First-principles data

With r2SCAN+rVV10, we obtain for the reaction In(CH3)2* → InCH3* + CH3* (decomposition of an adsorbed fragment; the group's CH3 moves to a surface Ge atom that is three or more bonds from its site, and its In atom bonds to a surface Ge atom that is two bonds from its site) at the two atoms of one dimer (Ge-In(CH3)2 and Ge-CH3) on clean Ge(001)-(2×1) apart from the reaction site (surface cell area 2.56 nm²) (remark: the reference surface relaxed to a lower form) a C-Ge internuclear distance across the new bond in the optimized product structure of 1.98 Å and an In-Ge internuclear distance across the new bond in the optimized product structure of 2.76 Å.